First-principles data

According to r²SCAN, InAlSe2 [C2/c] has a formation energy of -0.81 eV/atom. At the EAM (force field) level, Ti₂PtAl₃ [P6₃/mmc] (remark: doubtful: it relaxed to a cell whose proportions differ from the given one's by over 8%; without LO-TO splitting) shows a highest zone-center phonon frequency of 422 cm-1. According to HSE06, Sr₂CaV₂O₇ [Amm2] (remark: doubtful: it includes the strain energy of another functional's geometry) has a formation energy of -2.78 eV/atom. At the BLYP level, a (001) slab of orthorhombic CaNbO₃ (10.9-Å-thick slab) (remark: doubtful: it includes the strain energy of another functional's geometry) shows a surface energy of 1.06 J/m2. According to LDA, Pt replacing Sn (PtSn) (6-fold site) in Sn₃O₄ [P2₁/c] (site fraction 1/12) (remark: doubtful: it includes the strain energy of another functional's geometry) has a substitution energy of 3.69 eV. According to PBEsol, neutral interstitial Cu (Cuᵢ) in Ba₄Au₂AsP [P2/m] (32 atoms/cell) (remark: doubtful) has a net spin moment of the cell of 0.150 μB and a largest spin moment on one atom of 0.005 μB. According to r²SCAN, Co replacing Cu (CoCu) in Cu₂Al₂SSe₃ [C2] (8.33% Co doping) has a theoretical widest gap near the Fermi level of 1.091 eV and a theoretical gap between filled and empty levels of 1.091 eV. At the MS0 level, a neutral vacant Al site (VAl) (site 3 of 3) in Ca₂YAl₉ [R3̄m] (48 atoms/cell) shows a density of states within about 0.4 eV of the Fermi level of 0.395 states/eV per atom. At the HISS level, RaSrCdSb₂ [Cmc2₁] shows a theoretical band gap of 1.14 eV. According to PET-OMat-S (machine-learned potential), HfTiMoNi [P4mm] has a volume of 16.0 Å³/atom. At the r²SCAN level, Sr₂UCuAgS₅ [Cm] (remark: doubtful: it includes the strain energy of another functional's geometry) shows a formation energy of -1.62 eV/atom. According to OFR2, Ta₂Mo₃ [R3̄m] has a theoretical band gap of 0.00 eV.